Computed values

## μ-Ta7Ni6
r2SCAN with the coupling to phonons results
r2SCAN Sommerfeld coefficient: 41.83 mJ/(mol K²)

## tetragonal Pa3Al in I4/mmm, no. 139
r2SCAN with the coupling to phonons results
r2SCAN Sommerfeld coefficient: 20.09 mJ/(mol K²)

## monoclinic HfTi5C5 in C2/m, no. 12
r2SCAN with the coupling to phonons results
r2SCAN Sommerfeld coefficient: 11.40 mJ/(mol K²)

## Tb4N3 in I4/mmm
r2SCAN with the coupling to phonons results
r2SCAN Sommerfeld coefficient: 6.56 mJ/(mol K²)

## monoclinic Sc6Se2S in P21/c, no. 14
r2SCAN with the coupling to phonons results
r2SCAN Sommerfeld coefficient: 18.96 mJ/(mol K²)

## ThNbSi3 in P63/mmc
r2SCAN with the coupling to phonons results
r2SCAN Sommerfeld coefficient: 4.58 mJ/(mol K²)

## orthorhombic ErNiSn in Pnma, no. 62
r2SCAN with the coupling to phonons results
r2SCAN Sommerfeld coefficient: 5.00 mJ/(mol K²)

## TaW in Fd-3m
r2SCAN with the coupling to phonons results
r2SCAN Sommerfeld coefficient: 4.79 mJ/(mol K²)

## hexagonal Y3Ge5 in P-62c, no. 190
r2SCAN with the coupling to phonons results
r2SCAN Sommerfeld coefficient: 4.92 mJ/(mol K²)

## Sc8As4S3 in C2/m
r2SCAN with the coupling to phonons results
r2SCAN Sommerfeld coefficient: 22.64 mJ/(mol K²)

## Sc6BeTe2 in P-62m
r2SCAN with the coupling to phonons results
r2SCAN Sommerfeld coefficient: 24.17 mJ/(mol K²)

## cubic TaGe in P213, no. 198
r2SCAN with the coupling to phonons results
r2SCAN Sommerfeld coefficient: 1.87 mJ/(mol K²)

## hexagonal InZr4N3 in P63/mmc, no. 194
r2SCAN with the coupling to phonons results
r2SCAN Sommerfeld coefficient: 6.81 mJ/(mol K²)

## Zr2CS MAX phase
r2SCAN with the coupling to phonons results
r2SCAN Sommerfeld coefficient: 1.81 mJ/(mol K²)

## cubic PaCu2In in Fm-3m, no. 225
r2SCAN with the coupling to phonons results
r2SCAN Sommerfeld coefficient: 7.57 mJ/(mol K²)

## trigonal Sc3Bi2Se in P-3m1, no. 164
r2SCAN with the coupling to phonons results
r2SCAN Sommerfeld coefficient: 6.46 mJ/(mol K²)

## tetragonal Ag3Cd in I4/mmm, no. 139
r2SCAN with the coupling to phonons results
r2SCAN Sommerfeld coefficient: 3.01 mJ/(mol K²)

## orthorhombic Ca2NiPd2 in Cmce, no. 64
r2SCAN with the coupling to phonons results
r2SCAN Sommerfeld coefficient: 5.18 mJ/(mol K²)

## Sc3AsSe2 in P-3m1
r2SCAN with the coupling to phonons results
r2SCAN Sommerfeld coefficient: 10.84 mJ/(mol K²)

## cubic Zr3In in Pm-3m, no. 221
r2SCAN with the coupling to phonons results
r2SCAN Sommerfeld coefficient: 8.92 mJ/(mol K²)